Calculated properties

## amorphous Si3N4 with 4.3 NH2 and 4.3 NH per nm², surface N atom (bonded to 2 Si; accepting an H bond from N; 1.8 Å below the adsorbate-free surface's top heavy atom) beside intact adsorbed BuNH2, coverage 0.86 per nm²
HSE06 ΔSCF on r2SCAN+rVV10 geometries results
remark: its lab check passed, but had no case like this; one small patch, and a learned potential made the glass; the surface is metastable, as it has a lower form; a bond of the surface opens
core-level N 1s binding energy (from the vacuum level of the adsorbate-free surface, calibrated to one measured line): 399.46 eV
core-level N 1s binding-energy shift (relative to the substrate's own line): -1.62 eV